DFT results

## monoclinic HfO2 in P21/c, Br on O's site, charge 0, spin 1/2, on the O site with 3 Hf at a mean 2.08 Å, about C1 symmetry, nucleus: Br with 3 Hf at 2.49 to 2.68 Å and 4 O at 2.60 to 2.84 Å, part of the defect, 2.49 Å from the atom with the most spin
HSE results
remark: the isotropic part lacks core polarization
principal ⁷⁹Br hyperfine value (smallest in size): -14.9 MHz
principal ⁷⁹Br hyperfine value (middle in size): -17.1 MHz
principal ⁷⁹Br hyperfine value (largest in size): -24.7 MHz